Calculated properties

Formula  Symmetry  System  Functional  Remark  Result
Al2Ti2O7  C2/c  at 6 GPa  TM  -  volume 11 Å³/atom
Ba4P2S  Fd-3m  -  DFT (PBEsol)  -  theoretical band gap 1.0 eV
BaCoS2O8  R-3  -  DFT (PBEsol)  -  energy of formation -1.8 eV/atom
Co3Cu3Sn2  Pmmm  -  vdW-DF-cx  -  theoretical band gap 0.0 eV
La4AgS7  C2/m  (010) plane strained biaxially by +1.2%  DFT (PBEsol)  -  energy relative to the unstrained cell 2.138 meV/atom; mean in-plane stress, positive in tension 1.225 GPa
WV2S2Se4  P3m1  +1.5% shear, axes [11-20] and [1-100]  PBEsol+DMFT  -  theoretical band gap 0.0 eV
HfO  P-62m  under uniaxial strain of -3% in the [11-20] direction  r2SCAN meta-GGA  -  mean transverse strain 0.752 %
CuTaVO6  P-1  P-1 order with 67% unlike pairs  DFT (PBEsol)  not the ground state  net moment 0.1 μB/atom